Mo at the W(001)/TiN(001) coincidence interface, area per solute 0.80 nm², supercell with 8:9 surface cells, rotation angle 45°, in-plane strains in TiN of -0.2% and -0.2% | r2SCAN meta-GGA (remark: not checked against measurements; an idealized interface, with no sites tried inside the TiN) | surface segregation energy, substitutional solute in bulk W to the W fracture surface, negative if bound -0.79 eV
Ag at the W Σ3 (111) symmetric tilt GB with [1-10] tilt axis (bcc), area per solute atom of 0.70 nm² | r2SCAN meta-GGA (remark: not checked against measurements) | free-surface segregation energy, ΔE_seg^FS, relative to substitutional solute in bulk W, with the solute where cleavage leaves it (negative = segregation favored) -2.68 eV